{"formula": "amorphous InGaZnO4", "case": "H atom (neighbours Ga at 1.69 Å (which has 3 O), Zn at 1.74 Å (3 O); nearest O at 2.56 and 2.65 Å) at interstitial H (charge -1; as H on metal; nearest metals Ga at 1.7 Å, Zn at 1.7 Å, Ga at 3.0 Å, In at 3.3 Å and Ga at 3.4 Å)", "xc": "LAK on r2SCAN geometries", "remark": "such values missed their lab check, which had only other elements; a learned potential made the glass; the structure isn't a minimum in HSE06; usually not the lowest form at this charge", "²H quadrupolar coupling constant (C_Q) [MHz]": 0.063, "quadrupolar asymmetry": 0.38}